First-principles data

r2SCAN+rVV10 run on vacancy-ordered double perovskite cesium tellurium iodide finished: heat of formation = -0.95 eV/atom
r2SCAN+rVV10 run on Fe5GeTe2 (#8) finished: heat of formation = -0.02 eV/atom
r2SCAN+rVV10 run on Tl4SnSe3S (#2) finished: heat of formation = -0.48 eV/atom
DFT-r2SCAN run on Y3Mn3ZnGa2 (#189) finished: heat of formation = -0.45 eV/atom
r2SCAN+U run on Na3Ni2AlO6 (#5) finished: heat of formation = -1.86 eV/atom
r2SCAN+rVV10 run on LuBiO2I2 (#99) finished: heat of formation = -2.02 eV/atom
r2SCAN+rVV10 run on ordered LuI1.25Cl1.75 (#5) finished: heat of formation = -2.12 eV/atom
DFT-PBE run on KVI3 (P63/mmc) finished: heat of formation = -0.86 eV/atom
r2SCAN+U run on BaNi2TeO6 (#162) finished: heat of formation = -1.68 eV/atom
r2SCAN+U+rVV10 run on MnTi2Cl6 (#12) finished: heat of formation = -1.80 eV/atom
DFT-PBE run on NaBeN (#194) finished: heat of formation = -0.52 eV/atom
DFT-r2SCAN run on cubic K2LiAlF6 (#225) finished: heat of formation = -3.49 eV/atom
r2SCAN+rVV10 run on RbCu2TaTe4 (#40) finished: heat of formation = -0.53 eV/atom
DFT-r2SCAN run on Li3TiCl6 (C2/m) finished: heat of formation = -1.99 eV/atom
DFT-r2SCAN run on Pa2VO6 (#15) finished: heat of formation = -3.54 eV/atom
r2SCAN+rVV10 run on CsTaSe5 (#20), ISPIN = 1 finished: heat of formation = -0.74 eV/atom
DFT-r2SCAN run on Na2Yb2Bi2F (I4/mmm) finished: heat of formation = -1.39 eV/atom
DFT-r2SCAN run on LaPt3B (#99) finished: heat of formation = -0.98 eV/atom
r2SCAN+D4 run on C2HO2NS2 (P21/c) finished: heat of formation = -0.49 eV/atom
DFT-r2SCAN run on plutonium oxyfluoride (#129) finished: heat of formation = -3.82 eV/atom
r2SCANh run on MoSb2O6 (Pc), no spin finished: heat of formation = -1.70 eV/atom
DFT-r2SCAN run on Ta2Os2Si (P-3m1) finished: heat of formation = -0.32 eV/atom
r2SCAN+U run on Cs3NiO2(O2)2 (C2) finished: heat of formation = -1.07 eV/atom
DFT-r2SCAN run on EuMn2P2 (#164) finished: heat of formation = -1.02 eV/atom
r2SCAN+D4 run on C5H2N3Cl (#1) finished: heat of formation = 0.30 eV/atom
r2SCAN+U run on CoThI5Br (#4) finished: heat of formation = -1.07 eV/atom
DFT-r2SCAN run on Nb5AuBeGa (#69) finished: heat of formation = -0.23 eV/atom
r2SCAN+U run on Li7Fe7Mo2O16 (#12) finished: heat of formation = -1.89 eV/atom
DFT-PBE run on Cr5B3 (#140) finished: heat of formation = -0.42 eV/atom; vs experiment: formation enthalpy = -248.9 kJ/mol (tetragonal, 298 K)
DFT-r2SCAN run on Hf2ZrNi9 (#166) finished: heat of formation = -0.48 eV/atom
DFT-r2SCAN run on TcAs (#62) finished: heat of formation = -0.24 eV/atom
DFT-r2SCAN run on Ru2SiB2 (#139) finished: heat of formation = -0.05 eV/atom